Computed values

According to PBEsol, Rb₂MgCdF₆ [Fm-3m] (under biaxial strain of +2% in the (001) plane, other dimensions fixed) has a mean electron effective mass of 0.51 m_e.